HSE06 predicts that a substitutional gallium impurity at the silicon site next to a substitutional chlorine impurity at the carbon site (GaSi–ClC) in 4H-SiC (4H polytype, charge -1, spin 1/2, on the hexagonal site of C and the hexagonal site of Si, about C1 symmetry, nucleus: Si with 4 C at 1.88 to 1.89 Å and 1 Si at 2.64 Å, 2.64 Å from the atom with the most spin) (remark: the isotropic part lacks core polarization) has an isotropic ²⁹Si hyperfine coupling a of -31.8 MHz and an axial ²⁹Si hyperfine coupling b (A∥ = a + 2b) of -1.16 MHz.